DFT results

compound	symmetry	method	compression modulus [GPa]	expt.
rock salt gallium nitride	Fm-3m	GGA-PBEsol	232	bulk modulus 208 GPa (NaCl type, bulk material, high-pressure phase, high-pressure X-ray diffraction)
trigonal In2AlP3	P3m1	r²SCAN	75	-
hexagonal Mn3Fe3Si2	P-6m2	PET-OMat-S (machine-learned potential)	165	-
cubic MnFePt6	Fm-3m	GGA-PBE	221	-
zinc blende indium phosphide	F-43m	PET-MAD-S 1.6 (machine-learned potential)	64	bulk modulus 72.9 GPa
orthorhombic NbWHf2Ge8	Pmmm	PET-OMAD-S (machine-learned potential)	136	-
monoclinic SnSi5C6	Pm	GGA-PBEsol	203	-
trigonal Zn2SeTe	P3m1	PET-OMat-S (machine-learned potential)	47	-